Simulation summary

Task: estimate the PBEsol ΔSCF on r2SCAN+rVV10 geometries result for a surface Mo atom (bonded to H and 10 Mo, and to Cl of the adsorbate; level with the adsorbate-free surface's top heavy atom) beside reacted HfCp2Cl2 (split into C10H9ClHf (on Mo), H (on Mo) and Cl (on Mo)) on bare Mo(110) (coverage 0.89 per nm²) (remark: its lab check passed, but had no case like this; other products may be lower).
Answer: Mo 3d5/2 binding energy (referenced to the Fermi level, calibrated to one measured line) 227.72 eV and Mo 3d5/2 core-level shift with respect to the substrate line -0.17 eV